Simulation summary

Formula; Case; Method; Remark; Result
a 2-atom Rh cluster on β-Si3N4(10-10) with 4.5 NH2 and 4.5 NH per nm²; lowest flat-lying form; r²SCAN+rVV10; may include a change of the surface itself; "shortest Rh-Rh distance within the cluster 2.46 Å; shortest distance to a surface H atom 2.08 Å; net Bader charge on the cluster -0.11 e; net Hirshfeld spin moment on the cluster 1.9 μB; adhesion energy against the free cluster frozen in this shape (positive if bound) 2.53 eV"
Ti(CH3)Cp adsorbed on Si-terminated TiSi(210) (axes b < c < a); -; rev-vdW-DF2; -; "net Bader charge on the adsorbate 0.19 e; work function change on adsorption (one adsorbate per 0.97 nm²) -0.71 eV; highest harmonic wavenumber of the adsorbate 3149 cm-1"